r2SCAN+rVV10 run on monoclinic C11H13CuNO6 in P21 finished: per-atom electron population of the occupied N(2p) states = 3.7, mean energy of the filled nitrogen 2p states measured from the valence band edge = -5.56 eV, per-atom electron population of the occupied H(1s) states = 0.6, mean energy of the filled hydrogen 1s states measured from the valence band edge = -6.11 eV, per-atom electron population of the occupied Cu(3d) states = 9.3, mean energy of the filled copper 3d states measured from the valence band edge = -1.91 eV